DFT results

We ran revPBE on the (11-20) surface of YLuO3 [P3m1, trigonal] (t_film = 5.4 Å) and found that its ionization potential is 3.40 eV. When the (110) surface of tetragonal GeO2 (t_film = 9.4 Å) is calculated with HSE06@PBE, the ionization potential is 9.01 eV. Experimentally, SiO2 (amorphous) has an ionisation energy of 9.4 eV. When the (010) surface of SiO2 [Cc, monoclinic] (t_film = 13.1 Å) is calculated with DFT (PBEsol), the ionization potential is 6.53 eV. When the (10-11) surface of Li2SnN2 [P-3m1] (7.5 Å film) is calculated with PBE+D3(BJ), the ionization potential is 3.08 eV. When the (11-20) surface of In2AlNP2 [P3m1, trigonal] (t_film = 5.8 Å) is calculated with DFT-LDA, the ionization potential is 5.34 eV. When the (010) surface of Ta2O5 [Cmmm, orthorhombic] (t_film = 19.7 Å) is calculated with r2SCAN meta-GGA, the ionization potential is 5.87 eV. When the (11-20) surface of PbSnSTe [R3m, rhombohedral] (t_film = 8.8 Å) is calculated with DFT-LDA, the ionization potential is 4.75 eV. When the (10-10) surface of Na2MgSn [P63/mmc] (4.3 Å film) is calculated with DFT (PBE), the ionization potential is 2.34 eV. When the (11-20) surface of bromellite (BeO) (t_film = 10.8 Å) is calculated with DFT (PBE), the ionization potential is 7.11 eV. When the (11-20) surface of YAlN2 [R-3m, rhombohedral] (t_film = 6.4 Å) is calculated with HSE06 hybrid DFT, the ionization potential is 3.92 eV. When the (100) surface of BaSrZr2O6 [I-42m, tetragonal] (t_film = 8.8 Å) is calculated with DFT (PBE), the ionization potential is 5.73 eV. When an atomically thin sheet of α-PbO [P4/nmm, tetragonal] (4 monolayers) is calculated with LAK, the ionization potential is 4.21 eV.